DFT results

PET-OMat-S (machine-learned potential) predicts that a (110)-oriented tetragonal PdPt4Ru surface (P4/mmm) (5.8 Å thick) has a surface energy γ of 2.07 J/m2. DFT-r2SCAN gives a (110)-oriented tetragonal NiK2O2 surface (I4/mmm) (11.1 Å thick) a surface energy γ of 0.24 J/m2.